With r2SCAN, we obtain for CoPt6Zn5 in Immm a mean net atomic charge of Co from Bader analysis of 0.64 e, a mean net atomic charge of Pt from Bader analysis of -0.66 e and a mean net atomic charge of Zn from Bader analysis of 0.67 e.